First-principles data

a free-standing (11-20) film of 7 cation layers cut from wurtzite (P63mc) GaN, bare | one-shot HSE06 on r2SCAN+rVV10 orbitals and geometries (remark: this method missed its lab check; the k-mesh can miss a band edge) | ionisation energy (from the bulk band edge, mean of both faces): 6.67 eV
a-Ga-Zn-O (cation ratio Ga:Zn = 1:2), Zn atom (with a share of the trapped electrons; neighbours O at 2.00, 2.02 and 2.07 Å; nearest metal Ga at 2.38 Å; 3.23 Å from the defect) at interstitial H (charge -1; as a hydroxyl; nearest metals Ga at 2.3 Å, Zn at 2.4 Å, Ga at 2.7 Å, Ga at 2.8 Å and Zn at 2.9 Å) | DFT (r2SCAN) (remark: a learned potential made the glass; metals trap two of the electrons, and in HSE06 such forms are almost never as stable as charge +1) | gain of s electrons in the atom's sphere (relative to the same atom without the defect): 0.14
the aqueous cleavage of the Si-Cl bond of SiCl2(OH)-Cl by acid hydrolysis with H3O⁺, 3 further explicit waters, etchant at 1 mol/L, associative path | ωB97M-V/SMD//B3LYP-D4 (remark: this method missed its lab check; probably too high, as the hydronium must stay beside the bond) | gas-phase electronic part of the Gibbs energy barrier at 25 °C: 50.6 kJ/mol | continuum solvation part of the Gibbs energy barrier at 25 °C: -50.2 kJ/mol | zero-point part of the Gibbs energy barrier at 25 °C: 12.9 kJ/mol | thermal enthalpy part of the Gibbs energy barrier at 25 °C: -4.6 kJ/mol | entropic (-TΔS) part of the Gibbs energy barrier at 25 °C: 62.6 kJ/mol
amorphous Al2SiO5, reaction Si-O + HF → Si-F + H-O of one molecule with one Si-O bond, at one 1.7 Å bond picked as typical, with the attacked Si bonded to 4 O, and the leaving O to 2 Si and 1 Al at angles of 92° and 139° to the bond, at the transition state | r2SCAN+rVV10 (remark: a learned potential made the glass; other bonds change too) | Bader charge of the attacked Si: 3.24 e | Bader charge of the leaving O: -1.58 e | Bader charge of the molecule's F: -0.80 e | Bader charge of the transferred H: 0.69 e
reaction Hf(CH3NCH2)(N(CH3)2)* → Hf(N(CH3)2)* + CH3NCH2* on Si-terminated HfSi(210) (axes b < c < a) | optB88-vdW//rev-vdW-DF2 (remark: this method puts whole depositions too far uphill) | reaction energy (each species adsorbed separately): 1.33 eV
a free-standing (110) film of 2 cation layers cut from tetragonal (P42/nmc) HfO2, indexed on a 3.6 × 3.6 × 5.2 Å cell, bare, held to its symmetry | r2SCAN+rVV10 (remark: not checked against measurements; keeps its phase only while its symmetry is held) | surface stress along the cell's 5.04 Å edge (positive if tensile): 3.98 N/m | surface stress perpendicular to the cell's 5.04 Å edge (positive if tensile): 0.61 N/m | magnitude of the shear surface stress along the cell's 5.04 Å edge: 0.00 N/m
isolated neutral O–O atom pair, CM-frame energies, classical scattering off the repulsive wall of the lowest electronic state found | scalar-relativistic PBE0 (remark: not checked against measurements; the basis may hold a barely bound electron too tightly) | momentum-transfer cross section (at 100 eV): 1.21 Å² | momentum-transfer cross section (at 300 eV): 0.695 Å² | momentum-transfer cross section (at 1000 eV): 0.294 Å² | momentum-transfer cross section (at 3000 eV): 0.101 Å²
SiI₃N(C(CH₃)(NCH(CH₃)₂))(CH(CH₃)₂) adsorbate on the Co/Si-terminated CoSi(100) slab | rev-vdW-DF2 (remark: this method missed its lab check; an adsorbate has partly split; a lower, chelated state may have been missed) | adsorption energy (negative if bound): -2.50 eV | formation energy (against CH4(g), NH3(g), SiH4(g), HI(g) and H2(g)): 1.59 eV
Zr5Sn3Si (P63/mcm), r2SCAN structure | LAK | ballistic conductance per area (across the (0001) plane): 0.418 ×10¹⁵ S/m² | ballistic conductance per area (across the (10-10) plane): 0.235 ×10¹⁵ S/m² | ballistic conductance per area (across the (11-20) plane): 0.242 ×10¹⁵ S/m² | ballistic conductance per area (across the (10-11) plane): 0.376 ×10¹⁵ S/m²
decomposition of adsorbed SiI₂N(C(CH₃)(NCH₃))(CH₃) to adsorbed SiIN(C(CH₃)(NCH₃))(CH₃) and an adsorbed iodine atom on the silicon-terminated (111) surface of NiSi₂ | optB88-vdW//rev-vdW-DF2 (remark: not checked against measurements) | reaction energy (each species adsorbed separately): -0.40 eV
the aqueous oxidation of the Si-Si bond of SiH(OH)-Si on an edge of a ten-atom cage cut from silicon and capped with H, as on a (100) face (a cluster model of silicon) by H2O2, 3 further explicit waters, etchant at 1 mol/L, multistep oxidation | ωB97M-V/SMD//B3LYP-D4 (remark: this method missed its lab check) | gas-phase electronic part of the Gibbs energy barrier at 25 °C: -21.4 kJ/mol | continuum solvation part of the Gibbs energy barrier at 25 °C: 50.6 kJ/mol | zero-point part of the Gibbs energy barrier at 25 °C: 0.5 kJ/mol | thermal enthalpy part of the Gibbs energy barrier at 25 °C: 0.5 kJ/mol | entropic (-TΔS) part of the Gibbs energy barrier at 25 °C: 54.4 kJ/mol
the reaction CH2CHC* → CH2CC* + H* on Ir(211) | RPBE//rev-vdW-DF2 (remark: not checked against measurements) | reaction energy (each species adsorbed separately): -0.38 eV
h-BN-like GaN with 16.7% Lu substitution on the cation sublattice, layers constrained to be planar, -3% biaxial strain relative to the wurtzite phase's (0001) plane, one Ga₄₀Lu₈N₄₈ SQS cell | DFT (LDA) (remark: not checked against measurements) | energy relative to the wurtzite film: 578.2 meV per formula unit
one H2 molecule on free-standing monolayer 1H-MoS2 with one Mo vacancy, dissociated and chemisorbed | HSE06-D3(BJ) on r2SCAN+rVV10 geometries (remark: one such state, which may not be the lowest) | calculated gap between the filled and empty levels at Γ (in a periodic sheet of 80 atoms): 0.74 eV
a-In–Ga–Zn–O with cation ratio In:Ga:Zn = 1:3:2, O atom (bonded to 2 In, 1 Ga and 1 Zn; to 1 In, 1 Ga and 1 Zn without the defect; 2.75 Å from the defect) at an O vacancy (charge 0; the missing O was bonded to 2 In and 1 Ga; nearest metals Ga at 1.6 Å, In at 1.7 Å, In at 2.2 Å, Zn at 2.7 Å and Ga at 2.7 Å) | HSE06 on r2SCAN geometries (remark: such values missed their lab check; a learned potential made the glass) | quadrupole coupling C_Q of ¹⁷O: -1.41 MHz
CrB-type TaB | rev-vdW-DF2 (remark: not checked against measurements) | harmonic enthalpy of formation at 298 K: -0.826 eV/atom
h-BN-like GaN with 33.3% In substitution on the cation sublattice, layers constrained to be planar, +2% biaxial strain relative to the wurtzite phase's (0001) plane, one Ga₃₂In₁₆N₄₈ SQS cell | DFT (LDA) (remark: not checked against measurements) | energy relative to the wurtzite film: 428.4 meV per formula unit
amorphous In-Ga-Zn oxide (In:Ga:Zn = 3:1:1), Zn atom (bonded to 4 O; 2.07 Å from the defect) at an O vacancy (charge +2; the missing O was bonded to 2 In, 1 Ga and 1 Zn; nearest metals Zn at 2.1 Å, In at 2.5 Å, In at 2.5 Å, Ga at 2.7 Å and In at 3.5 Å) | LAK on r2SCAN geometries (remark: such values missed their lab check; a learned potential made the glass; includes a lasting rearrangement of the glass; the sign means little, as η is near 1) | quadrupole coupling C_Q of ⁶⁷Zn: -26.4 MHz
amorphous-phase InGaZnO₄, O vacancy (charge +1; the missing O was bonded to 1 Ga and 3 Zn; nearest metals Zn at 1.8 Å, Zn at 1.9 Å, Zn at 2.6 Å, Ga at 3.0 Å and In at 3.4 Å) | hybrid DFT (HSE06) (remark: not checked against measurements; a learned potential made the glass) | energy relative to the mean of the two neighbouring charge states (positive if this form is never stable): 0.35 eV
gaseous BCl2(AsH3), name: (arsine)dichloroboron | ωB97X-D3(BJ) | zero-point energy: 0.836 eV | lowest harmonic wavenumber: 134 cm-1 | highest harmonic wavenumber: 2378 cm-1
CuAu-type In₀.₅Ga₀.₅As, point defect v_In, spin magnetic moments of 1 and 2 μB in charge states 0 and -1, respectively | hybrid DFT (HSE06) (remark: a lower electronic state was found; such values missed their lab check) | emission width at 0 K (electron capture at charge 0): 0.15 eV
ordered Hf₀.₅Zr₀.₅O₂ (Pc), point defect N_O, ordered alloy, ground-state structure in each charge state | DFT (r2SCAN) (remark: not checked against measurements) | transition level above valence band (+2/+1): 1.02 eV | pressure coefficient of the transition level's height above the valence band (+2/+1): -9 meV/GPa | pressure coefficient of the transition level's depth below the conduction band (+2/+1): 22 meV/GPa
Al(C₂H₅)₃* dissociation into Al(C₂H₅)₂* and C₂H₅* on the Al/Rh-terminated RhAl(110) surface | rev-vdW-DF2 | Al-C distance in the transition state (breaking bond): 2.68 Å | magnitude of the transition state's imaginary frequency (rigid slab): 129 cm-1 | net Bader charge on the adsorbate in the transition state: 0.14 e | zero-point correction to the forward barrier: -0.02 eV
Cu(111) (clean surface), (cyclopentadienyl)tris(dimethylamido)hafnium adsorbed on a full inhibitor layer of diethyl sulfide (bound by Et2S → C4H9S* + ½ H2; 2.7 per nm²), surface cell area 1.48 nm², p = 10 Pa | transition-state theory on optB88-vdW//r2SCAN+rVV10 (remark: not checked against measurements; with estimated vibrations) | log10 of the equilibrium fractional coverage by the intact molecule, ignoring reactions (250 °C): -7.0